Task: estimate the DFT-PBEsol result for hexagonal CoMnGe (P-62m) (remark: without LO-TO splitting).
Answer: highest zone-center phonon 337 cm-1

Q: What does MACE-MPA-0 (machine-learned potential) give for cubic InCo2Mn (Fm-3m)?
A: The bulk modulus is 143 GPa.

Q: What does DFT-PBEsol give for tetragonal Mo8Hf (I4/mmm)?
A: The bulk modulus is 252 GPa.

Q: What does SevenNet-0 (machine-learned potential) give for Co4AgRu5 (P4/mmm) (+2% uniaxial strain along [100])?
A: The volume is 13.0 Å³/atom.

Q: What does DFT-PBEsol give for CsNa2PSe4 (I-42m)?
A: The elastic constant C33 is 24.98 GPa, the elastic constant C44 is 4.95 GPa, the Poisson's ratio (Hill average) is 0.337, the longitudinal speed of sound in a polycrystal is 2.892 km/s, the transverse speed of sound in a polycrystal is 1.435 km/s and the elastic Debye temperature is 153.7 K.

Measurements on Bi2Se3 (tetradymite, R-3m) find a band gap of 0.27 eV (298 K).
Task: estimate the r2SCAN+rVV10 result for monoclinic dibismuth triselenide (Bi2Se3) (C2/m).
Answer: calculated band gap 0.71 eV

Q: What does DFT-PBEsol give for monoclinic Co8BC3 (C2/m) (spins alternating (001) planes)?
A: The volume is 8.9 Å³/atom.

Q: What does DFT-r2SCAN give for tetragonal Ag3Ba2YO6 (P4/mmm)?
A: The formation energy is -1.83 eV/atom.